compound & case & theory & remark & result \\
\hline
alpha-cristobalite SiO$_2$ (101) surface carrying 4.9 × 10¹⁴ single silanols/cm² & band of the Si-O stretch of OH bonded to Si (mixed with the motion of the slab's own bonds; bend of OH bonded to Si; the higher in wavenumber of 2 such; 5 modes per cell) at the reacting site before the step Sn-O-H* + HfCl4 → Sn-O-HfCl3* + HCl (earlier: SnCl4 binds at O-H and loses Cl as HCl, then H2O replaces the grafted group's Cl with OH, releasing HCl (three times)), in-plane cell area of 1.6 nm² & r2SCAN+rVV10 & - & average bond length for the stretching mode 1.618 angstrom; Cartesian harmonic force constant k coupling the two atoms along their bond 28.2 eV/Å²; proportion of the band due to the named motion 60 % \\
otherwise H-covered Si(001)-2×1 & band of the antisymmetric Si-H stretch of SiH3 bonded to Ge (2 modes per cell) at the reacting site after the step SiH3CH3(g) → SiH3* + CH3* (at the two atoms of one dimer (bare Si and bare Ge)), 2.4 nm² cell & rev-vdW-DF2 & the product may have lower forms & average bond length for the stretching mode 1.496 angstrom \\
β-Si$_3$N$_4$(0001) with 6.0 NH$_2$/nm² and 6.0 NH/nm² & band of the C-C stretch of CH3 bonded to C (the 3rd highest in wavenumber of 3 such; 2 modes per cell) at the reacting site after the step N-H* + Mo(NtBu)2(NMe2)2 → N-Mo(NtBu)2(NMe2)* + HNMe2, in-plane cell area of 1.5 nm² & rev-vdW-DF2 & the product may have lower forms & average bond length for the stretching mode 1.539 angstrom \\
amorphous InGaZnO4 with 6.9 OH per nm² & band of the O-H stretch of OH bonded to Ga (one mode per cell) at the reacting site before the step O-H* + O-ZnEt* → (O)2Zn* + C2H6 (earlier: ZnEt2 binds at O-H and loses Et as C2H6), 1.2 nm² cell & DFT-PBEsol & one small patch, and a learned potential made the glass & average bond length for the stretching mode 0.972 angstrom \\